Computed values

DFT (r2SCAN) run on YFe2B2 in I4/mmm, spin polarization neglected finished: density = 6.05 g/cm³, cohesive energy = 5.43 eV/atom, states at Fermi level = 1.225 per eV per atom
DFT (r2SCAN) run on CsRb3F4 in Pm-3m finished: density = 4.07 g/cm³, energy above competing phases = 15 meV/atom, cohesive energy = 3.66 eV/atom
DFT (r2SCAN) run on ZrNiSiAs in P4/nmm finished: density = 6.73 g/cm³, energy above competing phases = 153 meV/atom, cohesive energy = 5.22 eV/atom, states at Fermi level = 0.55 per eV per atom
r2SCAN+rVV10 run on RbNbO3 in P4mm finished: density = 5.54 g/cm³, energy above competing phases = -56 meV/atom, cohesive energy = 5.99 eV/atom
DFT-PBE run on CeTa3 in Pm-3m finished: density = 13.60 g/cm³, energy above competing phases = 569 meV/atom, cohesive energy = 6.63 eV/atom, states at Fermi level = 1.69 per eV per atom
DFT (r2SCAN) run on K2CdSiO4 in I-4 finished: density = 3.73 g/cm³, energy above competing phases = 8 meV/atom, cohesive energy = 4.56 eV/atom
DFT (r2SCAN) run on Pd2Au2ZnGa3 in P1 finished: density = 11.80 g/cm³, energy above competing phases = 33 meV/atom, cohesive energy = 3.54 eV/atom, states at Fermi level = 0.17 per eV per atom
DFT-PBE run on FeBe3 in Pm-3m, no spin finished: density = 4.12 g/cm³, cohesive energy = 4.18 eV/atom, states at Fermi level = 0.82 per eV per atom
DFT (r2SCAN) run on Ba3Au2Al2 in Immm finished: density = 6.28 g/cm³, cohesive energy = 3.41 eV/atom, states at Fermi level = 0.641 per eV per atom
DFT (r2SCAN) run on Mg2NiSi in P63/mmc finished: density = 3.49 g/cm³, energy above competing phases = 175 meV/atom, cohesive energy = 3.35 eV/atom, states at Fermi level = 0.34 per eV per atom
r2SCAN+rVV10 run on RbCu2Si in R-3m finished: density = 4.45 g/cm³, energy above competing phases = 46 meV/atom, cohesive energy = 3.52 eV/atom, states at Fermi level = 0.41 per eV per atom
r2SCAN+rVV10 run on Ba2Bi2O5 in Pmn21 finished: density = 8.06 g/cm³, cohesive energy = 4.73 eV/atom, states at Fermi level = 0.007 per eV per atom
DFT (r2SCAN) run on Mg2Ti2C in P-3m1 finished: density = 3.11 g/cm³, energy above competing phases = 0 meV/atom, cohesive energy = 4.53 eV/atom, states at Fermi level = 0.46 per eV per atom
r2SCAN+rVV10 run on Ba3In2O5Cl2 in I4/mmm finished: density = 5.88 g/cm³, energy above competing phases = -8 meV/atom, cohesive energy = 5.00 eV/atom
DFT (r2SCAN) run on Sr3CaSnO6 in R-3c finished: density = 5.23 g/cm³, energy above competing phases = -1 meV/atom, cohesive energy = 5.33 eV/atom
r2SCAN+rVV10 run on CoO2H in R-3m finished: density = 5.08 g/cm³, energy above competing phases = -21 meV/atom, cohesive energy = 4.54 eV/atom [observed: density 4.931 g/cm³ (heterogenite, calculated from X-ray cell)]
DFT (r2SCAN) run on Ta3S2 in Aem2 finished: density = 11.00 g/cm³, energy above competing phases = -46 meV/atom, cohesive energy = 6.84 eV/atom, states at Fermi level = 0.07 per eV per atom
DFT (r2SCAN) run on Rb2Ti2O5 in C2/m finished: density = 3.85 g/cm³, energy above competing phases = -15 meV/atom, cohesive energy = 5.68 eV/atom
r2SCAN+rVV10 run on PbCdCl6 in P312 finished: density = 4.01 g/cm³, energy above competing phases = 47 meV/atom, cohesive energy = 2.63 eV/atom
DFT (r2SCAN) run on Ba2Th3Ge4 in P-3m1 finished: density = 6.60 g/cm³, energy above competing phases = 132 meV/atom, cohesive energy = 4.84 eV/atom, states at Fermi level = 0.61 per eV per atom
DFT (r2SCAN) run on Cs2TeO3 in P321 finished: density = 4.59 g/cm³, energy above competing phases = -121 meV/atom, cohesive energy = 3.64 eV/atom
r2SCAN+U run on NaMoO3 in Pm-3m finished: density = 4.76 g/cm³, energy above competing phases = 80 meV/atom, states at Fermi level = 0.21 per eV per atom
DFT-PBEsol run on CrB-type ThIr finished: density = 15.51 g/cm³, states at Fermi level = 0.62 per eV per atom
DFT (r2SCAN) run on LuOs2BC in Cmcm finished: density = 14.61 g/cm³, energy above competing phases = 83 meV/atom, cohesive energy = 7.21 eV/atom, states at Fermi level = 0.58 per eV per atom
r2SCAN+rVV10 run on PoOBr2 in C2/m finished: density = 5.67 g/cm³, cohesive energy = 2.78 eV/atom
DFT (r2SCAN) run on ZnBeS2 in Pmc21 finished: density = 3.41 g/cm³, energy above competing phases = 26 meV/atom, cohesive energy = 3.87 eV/atom
r2SCAN+rVV10 run on Ca3La8N9H2 in C2/m finished: density = 5.74 g/cm³, energy above competing phases = 6 meV/atom, cohesive energy = 5.39 eV/atom, states at Fermi level = 0.10 per eV per atom
r2SCAN+rVV10 run on antiperovskite La3PbC finished: density = 7.44 g/cm³, cohesive energy = 5.28 eV/atom, states at Fermi level = 0.49 per eV per atom
DFT (r2SCAN) run on Li4(SO4)S in C2 finished: density = 1.98 g/cm³, cohesive energy = 4.18 eV/atom
DFT (r2SCAN) run on MgRhAu in P4/nmm finished: density = 11.19 g/cm³, energy above competing phases = 98 meV/atom, cohesive energy = 3.85 eV/atom, states at Fermi level = 0.36 per eV per atom
r2SCAN+rVV10 run on Tl2BrF in R-3m finished: density = 7.77 g/cm³, energy above competing phases = 62 meV/atom, cohesive energy = 3.13 eV/atom
DFT (r2SCAN) run on RbPbBiF6 in P-6 finished: density = 7.27 g/cm³, energy above competing phases = 12 meV/atom, cohesive energy = 3.93 eV/atom